DFT (PBEsol) predicts that the band of the Si-O stretch of O bonded to Hf and Si (mixed with the symmetric Hf-O stretch of O bonded to Hf and Si; motion of the slab's own bonds; the higher in wavenumber of 2 such; one mode per cell) at the reacting site before the step (O)2HfCl2* + H2O → (O)2HfCl(OH)* + HCl (earlier: HfCl4 binds at O-H and loses Cl as HCl, then the grafted group loses Cl as HCl to another O-H) on SiO2 (amorphous, surface OH: 4.1 nm⁻²) (computational cell 1.5 nm² in area) (remark: one small patch, and a learned potential made the glass) has a mean bond distance of the stretching bonds of 1.610 Å.